Calculated properties

| Formula | System | Functional | Remark | E_max(proposed path) − E(gas-phase reactant) [eV] |
|---|---|---|---|---|
| the reaction HI* → H* + I* on Ir(111) precovered with 2.9 CH2CHCH2 per nm² | 1.03 nm² cell | r2SCAN+rVV10//rev-vdW-DF2 | the same calculation in rev-vdW-DF2 missed its lab check on clean surfaces' barriers; any barrier to entering the layer is left out; no saddle, as the path falls straight to the products | -0.72 |
| the reaction SiH(CH3)3* → Si(CH3)3* + H* on Ru(0001) precovered with 2.5 acac per nm² | 1.59 nm² cell, acac: acetylacetonate | RPBE//rev-vdW-DF2 | the barrier may be far too high, as the top wasn't joined to the reactant; any barrier to entering the layer is left out; no saddle, as the path falls straight to the products | 1.26 |
| the reaction RhCl(CO)2* → RhCl(CO)* + CO* on Si-terminated MnP-type RhSi(011) (axes b < a < c) precovered with 7.6 CH3 per nm² | 1.58 nm² cell | rev-vdW-DF2 | this method missed its lab check on clean surfaces' barriers; the layer rearranges into a higher form than its reference, and a lower one may exist; the search may have missed a lower arrangement of the layer; the barrier may be far too high, as the top wasn't joined to the reactant; no saddle, as the path falls straight to the products | -1.49 |
| the reaction Al(CH3)2Cl* → Al(CH3)Cl* + CH3* on Al/Rh-terminated RhAl(110) precovered with 15.8 Rh per nm² | 1.01 nm² cell | rev-vdW-DF2 | this method missed its lab check on clean surfaces' barriers; no saddle, as the path falls straight to the products; the top lies below the separated reactants or products | -2.49 |
| elementary step *SiH2I2 → *SiH2I + *I on Si-terminated C54-TiSi2(111) in the presence of 4.4 preadsorbed CH3CH(CH3)O per nm² | simulation cell of 1.36 nm² in the surface plane | r2SCAN+rVV10//rev-vdW-DF2 | the same calculation in rev-vdW-DF2 missed its lab check on clean surfaces' barriers; the layer has a lower arrangement that the search missed; the surface itself rearranges; counts from the reactant's rearranged layer; the top may be too high, as its layer is in a higher form than the reactant's; the search may have missed a lower arrangement of the layer; getting through the layer probably has a higher barrier; no saddle, and the path may rise further | 0.92 |
| dissociation of adsorbed Si2H6 into adsorbed SiH3SiH2 and H on W-covered, Si-terminated tetragonal WSi2(112) (18.5 W nm⁻²) | simulation cell of 1.24 nm² in the surface plane | RPBE//rev-vdW-DF2 | the surface itself rearranges; the layer is metastable; no saddle, as the path falls straight to the products; a reactant or product has no intact minimum; further bonds break past the saddle | -3.50 |
| the reaction IrCl3* → IrCl2* + Cl* on Si-terminated IrSi(011) (axes b < a < c) precovered with 7.6 Si per nm² | 1.57 nm² cell | RPBE//rev-vdW-DF2 | no saddle, as the path falls straight to the products; the top lies below the separated reactants or products | -4.99 |
| reaction Co(iPr-amd)2* → Co(iPr-amd)* + iPr-amd* on Co/Si-terminated CoSi(100) precovered with 5.1 Cl per nm² | 1.56 nm² cell, iPr-amd: N,N'-diisopropylacetamidinate | rev-vdW-DF2 | this method missed its lab check on clean surfaces' barriers; the surface itself rearranges; the layer rearranges into a higher form than its reference, and a lower one may exist; a lower path may have been missed; no saddle was found on the path | -0.33 |
| reaction AlH(CH3)2* → AlH(CH3)* + CH3* on Al-terminated γ-TiAl(110) precovered with 3.7 CH3CH(CH3)O per nm² | simulation cell of 1.37 nm² in the surface plane | RPBE//rev-vdW-DF2 | the layer rearranges into a higher form than its reference, and a lower one may exist; the search may have missed a lower arrangement of the layer; the barrier may be far too high, as the top wasn't joined to the reactant; any barrier to entering the layer is left out; no saddle, as the path falls straight to the products; further bonds break past the saddle | 0.79 |
| the reaction SiH2F2* → SiHF2* + H* on Rh(100) | - | RPBE//rev-vdW-DF2 | it probably has a faster way to split; no saddle was found on the path; a reactant or product has no intact minimum | 0.12 |
| SiH2Cl2* → SiHCl2* + H* on F-precovered, Si-terminated NbSi2(10-12) (16.3 F/nm²) | simulation cell of 1.53 nm² in the surface plane | optB88-vdW//rev-vdW-DF2 | the same calculation in rev-vdW-DF2 missed its lab check on clean surfaces' barriers; the layer has a lower arrangement that the search missed; the surface itself rearranges; counts from the reactant's rearranged layer; may include a further rebuilding of the surface; no saddle, and the path may rise further | 0.80 |
| reaction Sc(Me-amd)Cp2* → Sc(cyclo[CCHCHCHCH])(Me-amd)(Cp)* + H* on Al/Sc-terminated Al3Sc(111) precovered with 10.3 Sc per nm² | 2.03 nm² cell, Me-amd: N,N'-dimethylacetamidinate | rev-vdW-DF2 | this method missed its lab check on clean surfaces' barriers; the barrier may be far too high, as the path may not begin at the reactant's lowest pose; the surface itself rearranges; the program warned about an electronic state; the barrier may be far too high, as the top wasn't joined to the reactant; no saddle, as the path falls straight to the products | -3.82 |